| crystal | system | method | remark | ground-state charge for an electron chemical potential at the VBM of monolayer MoS2 [e] | equilibrium charge state (E_F at the 1L-MoS2 CBM) [e] |
|---|---|---|---|---|---|
| H-decorated V_O near the interface between amorphous SiO2 and monolayer MoS2 | 1.8 Å into the a-SiO2 from interface 1 | HSE06+D3(BJ) | one site in one model; shallow levels aren't counted; includes a wider rearrangement of the stack | 1 | 0.00 |